When the initial uptake of tetrakis(dimethylamido)hafnium after the inhibitor (dimethylamino)trimethylsilane (100 Pa; a full layer wherever it stays) on bare W(110) versus bare amorphous Al2O3 (precursor at 10 Pa) is calculated with transition-state theory on optB88-vdW//r²SCAN+rVV10 (no better than guessing on published processes) (remark: r2SCAN+rVV10 missed its lab check on sticking probabilities; first steps on ideal surfaces, not a film's selectivity; one patch of a glass that a learned potential made; the limits are for a further step that takes 1 s or no time; this approach missed its lab check on selectivity; uptake on W(110) may be too high; uptake on bare Al2O3 may be too high), the lower limit of log10 of the uptake rate on W(110) over that on bare Al2O3 (150 °C) is -11.0, the lower limit of log10 of the uptake rate on W(110) over that on bare Al2O3 (250 °C) is -3.7, the lower limit of log10 of the uptake rate on W(110) over that on bare Al2O3 (350 °C) is -3.4, the upper limit of log10 of the uptake rate on W(110) over that on bare Al2O3 (150 °C) is -2.2, the upper limit of log10 of the uptake rate on W(110) over that on bare Al2O3 (250 °C) is 0.3 and the upper limit of log10 of the uptake rate on W(110) over that on bare Al2O3 (350 °C) is 2.0.